First-principles data

Within r2SCAN meta-GGA, a Zn atom (bonded to 3 O and 1 H; to 5 O without the defect; 1.67 Å from the defect) at an O vacancy holding one H (charge -1; as H on metal; the missing O was bonded to 1 In, 2 Ga and 1 Zn; nearest metals Ga at 1.7 Å, Zn at 2.1 Å, In at 2.3 Å, Ga at 2.6 Å and Ga at 3.4 Å) in amorphous In-Ga-Zn oxide (In:Ga:Zn = 1:4:1) (remark: not checked against measurements; a learned potential made the glass; metals trap two of the electrons, and in HSE06 such forms are almost never as stable as charge +1; includes a lasting rearrangement of the glass; without the cell's charged background, about 0.2 eV higher per unit of positive charge; with the core hole its sign may differ) is found to have an initial-state Zn 1s binding-energy shift (relative to its element's mean in the defect-free film) of 0.45 eV and an initial-state Zn 1s binding-energy shift (relative to the same atom without the defect) of 0.78 eV. Within r2SCAN meta-GGA, a Zn atom (bonded to 5 O; 3.93 Å from the defect) at an O vacancy (charge 0; the missing O was bonded to 1 Ga and 2 Zn; nearest metals Ga at 1.5 Å, Zn at 1.5 Å, Zn at 1.9 Å, Ga at 3.0 Å and Zn at 3.3 Å) in amorphous oxide of Ga and Zn in the atomic ratio 1:2 (remark: not checked against measurements; a learned potential made the glass; with the core hole its sign may differ) is found to have an initial-state Zn 1s binding-energy shift (relative to its element's mean in the defect-free film) of -0.02 eV and an initial-state Zn 1s binding-energy shift (relative to the same atom without the defect) of -0.07 eV.